compound  space group  system  theory  remark  result
SnGe  F-43m  +3% biaxial strain parallel to (001), zero out-of-plane strain  GFN1-xTB (tight binding)  without LO-TO splitting  maximum zone-center phonon frequency (no LO-TO splitting) 209 cm-1
monoclinic ZrO2  -  (001) in-plane biaxial strain of +3%  rigid-ion Morse (force field)  -  elastic strain energy 34.09 meV per atom; average in-plane stress (σxx + σyy)/2 (tensile > 0) 14.99 GPa